Calculated properties

Crystal	Case	Functional	H-O distance (new bond in the second product) [Å]	H-O Mayer bond order (new bond in the second product)
gas-phase protolysis Pt(acac)2 + HN(CH3)2 → Pt(N(CH3)2)(acac) + Hacac	Hacac: acetylacetone (enol), acac: acetylacetonate	ωB97X-D3(BJ)	1.01	0.86